Computed values

SrCrF5 [C2/c], neutral F vacancy (site 1 of 3), 28-atom cell by r2SCAN+rVV10 => net spin moment of the cell 13 μB, largest spin moment on one atom 2.762 μB
ZrS2, V substituting for Zr in a sheet, 11.1% V by r2SCAN meta-GGA => net spin moment of the cell 1 μB, largest spin moment on one atom 1.119 μB
Cd2HgZnSe4 [Amm2], neutral V(Hg) center, 32-site supercell by GGA-PBEsol (remark: doubtful) => net spin moment of the cell 0.386 μB, largest spin moment on one atom 0.050 μB
BaCrS2 [P4/nmm], Cu(Cr) center, substituted fraction x = 1/8 by SCAN+rVV10 => net spin moment of the cell 3.066 μB, largest spin moment on one atom 3.531 μB